[HSE06@PBE] gallium selenide, 2D slab, on the lattice of GaTe: ionization potential (IP) = 6.00 eV
[HSE06@PBE] germanium phosphide, 2D slab, +2.4% biaxial strain in its plane: ionization potential (IP) = 6.01 eV